Ni-Cd-Zn-Al compound Ni₃CdZn₂Al₁₂ (P4/mmm), elements: Cd and Zn | r²SCAN | lowest E_f(Cd_Zn + Zn_Cd) 0.46 eV